Computed values

Rh at the Σ17 (530)[001] symmetric tilt grain boundary in bcc Mo, substituting on the most open Mo site, one solute atom per 0.87 nm²
functional: DFT-r2SCAN
remark: this method missed its lab check
segregation energy from substitutional solution in bulk molybdenum (negative when the solute is bound): -0.71 eV